La2AuCoSb4 in P-4m2; PET-OMat-S (machine-learned potential); V/N: 25.7 Å^3/atom
Cd6S3SeTe2 in P3m1, under uniaxial strain of +1.5% in the [11-20] direction; PET-OMAD-S (machine-learned potential); elastic strain energy: 0.791 meV atom⁻¹; uniaxial stress (tension positive): 0.608 GPa
Rb2K3Cl5 in C2/m; WC; calculated minimum direct band gap: 5.346 eV
Cd5HgS3Te3 in P3m1; MACE-MPA-0 (machine-learned potential); formation energy from the elements: -0.45 eV per atom
PAsO4 in Pnma, -3% biaxial strain in (100), no Poisson relaxation; DFT-LDA; me*: 1.17 m_e
LaPt2Si in R-3m; DFT (PBEsol); V/N: 19.9 Å^3/atom
HfCoIr2Si4 in Pm; DFT (PBEsol); shortest bond length from Co to its first coordination sphere: 2.215 angstrom; distance from Co to its farthest first-shell neighbor: 2.361 angstrom
Al3P2As in P3m1, +3.38% shear strain between [11-20] and [1-100]; DFT-LDA; harmonic average of the effective mass of holes over crystal directions: 0.320 m_e; elastic strain energy: 3.804 meV atom⁻¹; τ: 1.738 GPa
Sc2AlIn3N6 in P1, (010) in-plane biaxial strain of -1.5%; DFT-LDA; calculated minimum direct band gap: 1.697 eV
LiCaPbNbO6 in F-43m; DFT (PBEsol); crystallographic density Dx: 5.495 g/cm^3; mean distance to the closest neighbouring atom: 2.152 angstrom; a: 8.121 angstrom; mean bond length between the Pb site and its 6 nearest neighbours: 2.107 angstrom
KBiCl4, free-standing 2D crystal; DFT (PBEsol); valence band maximum below the vacuum level: 7.40 eV
W3Ge2Si4 in Cm, (100) in-plane biaxial strain of +1.5%; PET-OMat-S (machine-learned potential); V/N: 14.6 Å^3/atom